Calculated properties

wurtzite AlN (P6_3mc, #186), B–B defect pair (B_Al–B_Al), charge +1, C1 symmetry
functional: DFT (r2SCAN)
average B–N bond length (3 bonds) for the defect B atom closer to its nearest N: 1.528 Å
average B–N bond length (3 bonds) for the defect B atom farther from its nearest N: 1.637 Å
net spin magnetic moment: 1 μ_B

ferroelectric orthorhombic HfO2, Al–Si defect pair (Al_Hf–Si_Hf), charge 0, spin 1/2, about C1 symmetry, nucleus: Al with 5 O at 1.86 to 1.95 Å, part of the defect, 1.95 Å from the atom with the most spin
functional: r²SCAN on HSE06 geometries
remark: a lower, rearranged state exists; the electron may be partly the host's own; the isotropic part lacks core polarization
isotropic ²⁷Al HFCC: -24.9 MHz
axial part b of the aluminum-27 hyperfine interaction (A∥ = A_iso + 2b): 0.67 MHz

a-In–Ga–Zn–O with cation ratio In:Ga:Zn = 1:4:1, O atom (bonded to 2 In and 1 Ga; 3.54 Å from the defect) at an O vacancy holding one H (charge -1; as H on metal; the missing O was bonded to 1 In, 1 Ga and 1 Zn; nearest metals Ga at 1.5 Å, In at 1.8 Å, Zn at 2.3 Å, In at 3.4 Å and Ga at 3.6 Å)
functional: HSE06 on r²SCAN geometries
remark: such values missed their lab check; a learned potential made the glass; metals trap two of the electrons, and in HSE06 such forms are almost never as stable as charge +1
NQCC C_Q for ¹⁷O: 6.48 MHz

antipolar orthorhombic (Pbca) HfO2 with La on 12.5% of the cation sites and compensating vacancies on 3.12% of the O sites, clamped to the polar phase's (001) plane at -2% biaxial strain, in its own lowest orientation, one quasi-random Hf28La4O62 cell
functional: HSE06 on r²SCAN+rVV10 geometries
remark: not checked against measurements
calculated bandgap (counting any defect levels): 5.48 eV

thermal ALD of Ir on Ir(100) from Ir(CH2CHCH2)(CO)3, then O2, then H2, doses: 10 Pa for 2 s then 100 Pa for 10 s then 100 Pa for 10 s, with 5 s purges
functional: a mean-field microkinetic model on rev-vdW-DF2 (worse than guessing on published processes)
remark: this model missed its lab check; the precursor already loosens a ligand as it lands; the model has no sink for the precursor's carbon, so any that stays limits growth; self-limited growth
net per-cycle Ir growth at 200 °C: 4.9 atoms/nm²

otherwise clean Si(001)-(2×1) with one subsurface Ge atom directly below the reaction site, reaction SiH3* → SiH2* + H* (decomposition of an adsorbed fragment; the group's H moves to a surface Si atom that is three or more bonds from its site) at the two atoms of one dimer (Si-SiH3 and Si-H), 2.36 nm² cell
functional: transition-state theory on RPBE//r²SCAN+rVV10
remark: r2SCAN+rVV10 missed its lab check on barriers; a bare dimer is flat rather than buckled in some state; a spin crossing wasn't calculated; a structure isn't fully relaxed
log10 k (k in s⁻¹) at 400 °C: 4.5
log10 k (k in s⁻¹) at 600 °C: 6.4
log10 k (k in s⁻¹) at 800 °C: 7.5
log10 k (k in s⁻¹) at 1000 °C: 8.4

amorphous Nb2O5, one triplet O2 molecule, at one cell's lowest site, centred 1.17 Å from the nearest atom of the undisturbed glass, closest contact O to O 2.67 Å
functional: rev-vdW-DF2 on r²SCAN+rVV10 geometries
remark: not checked against measurements; a learned potential made the glass; bonds of the glass change; the search can miss sites where the gas takes an electron or reacts; counted from a lower form of the glass
ΔE_sol (free gas → dissolved state, negative if exothermic): 0.04 eV

baddeleyite (ZrO2), Zr-site Pd (Pd_Zr), charge +2, spin 1, about C1 symmetry, nucleus: Pd with 6 O at 1.94 to 2.10 Å, part of the defect, 1.99 Å from the atom with the most spin
functional: r²SCAN on HSE06 geometries
remark: a lower, rearranged state exists
site spin magnetisation (Voronoi-cell integration): 0.118 electrons

zinc blende AlN with Zn on 4.17% of the cation sites and Sn on 4.17% of the cation sites, stress-free, one quasi-random Al44Zn2Sn2N48 cell
functional: HSE06 on r²SCAN+rVV10 geometries
remark: not checked against measurements
energy relative to the wurtzite phase: 55.6 meV per formula unit

α-cristobalite SiO2(101) with a single-silanol density of 4.9 nm⁻², reaction O-Zr(MeCp)2(OMe)* + NH3 → O-Zr(MeCp)2(NH2)* + MeOH (co-reactant's ligand exchange; following O-H* + Zr(MeCp)2Me(OMe) → O-Zr(MeCp)2(OMe)* + CH4; the grafted Zr is bonded to one O of the surface), 1.63 nm² cell
functional: transition-state theory on rev-vdW-DF2//r²SCAN+rVV10
remark: r2SCAN+rVV10 missed its lab check on barriers; the products lie above the transition state
lg(r/s⁻¹) per vacant site for reaction from the gas phase at 100 °C and 1 Torr: -0.4
lg(r/s⁻¹) per vacant site for reaction from the gas phase at 200 °C and 1 Torr: 0.1
lg(r/s⁻¹) per vacant site for reaction from the gas phase at 300 °C and 1 Torr: 0.5
lg(r/s⁻¹) per vacant site for reaction from the gas phase at 400 °C and 1 Torr: 0.8
log10(k_f/s⁻¹) at 100 °C starting from the adsorbed pre-reaction complex: 3.3
log10(k_f/s⁻¹) at 200 °C starting from the adsorbed pre-reaction complex: 5.2

hydroxylated wurtzite ZnO(0001), with 5.6 bridging OH per nm², surface O atom (bonded to H and 2 Zn; 0.1 Å above the adsorbate-free surface's top heavy atom) beside the adsorbed product of the step OH* + AcOH → OAc* + H2O, coverage 0.92 per nm²
functional: r²SCAN ΔSCF on r²SCAN+rVV10 geometries
remark: the slab has an unscreened polarization field; the slab's own field lowers the top's lines by roughly 0.2 eV against the substrate's; the product may have lower forms
O 1s core ionization energy (relative to the vacuum level of the surface with no adsorbate, calibrated using one experimental peak): 534.33 eV
ΔBE(O 1s) vs. the substrate peak: 1.06 eV
O 1s CLS in the initial-state approximation, relative to the substrate peak: 0.03 eV

homogeneous gas reaction in which TaH3Br2 and SiH4 swap ligands to yield TaH4Br and SiH3Br
functional: ωB97X-D3(BJ)
first reactant's reacting Ta–Br bond length: 2.40 Å
Mayer bond order in reactant 1 of the Ta–Br bond involved in the reaction: 1.21
Hirshfeld stockholder charge of the first reactant's tantalum atom: 0.46 e
internuclear distance of the reacting Si–H bond in the second reactant: 1.48 Å
MBO of the reacting Si–H bond in reactant 2: 0.96
Si Hirshfeld charge (reactant 2): 0.29 e